Computed values

We ran rev-vdW-DF2//r²SCAN+rVV10 on the reaction O-[C3H9Si]* + ZrCl4 → O-ZrCl3* + [C3H9Si]Cl at a full inhibitor layer of (dimethylamino)trimethylsilane (bound by SiMe3(NMe2) + H* → SiC3H9* + C2H7N; 2.5 per nm²), less one molecule per cell, on amorphous HfO2 with 6.7 OH per nm² (1.19 nm² cell) (remark: not checked against measurements; one patch of a glass that a learned potential made) and found that its transition-state energy (relative to the separated reactants) is 0.23 eV, its activation barrier (from the adsorbed state) is 2.03 eV, its reaction energy (from the separated reactants to the adsorbed products) is -0.83 eV and its reaction energy (from the separated reactants to the separated products) is -0.41 eV.